Simulation summary

[DFT (r2SCAN)] amorphous InGaZnO4, O atom (bonded to 1 In, 1 Ga and 1 Zn; 2.87 Å from the defect) at an O vacancy holding one H (charge -1; as H on metal; the missing O was bonded to 3 In and 1 Ga; nearest metals In at 1.6 Å, In at 1.8 Å, In at 2.2 Å, Zn at 3.5 Å and Ga at 3.6 Å) (remark: not checked against measurements; a learned potential made the glass; metals trap two of the electrons, and in HSE06 such forms are almost never as stable as charge +1; without the cell's charged background, about 0.2 eV higher per unit of positive charge; with the core hole its sign may differ): O 1s binding energy shift without final-state effects, relative to the O average in the defect-free film = -0.13 eV, ΔEB(O 1s, initial state) with respect to the same site in the defect-free cell = 0.25 eV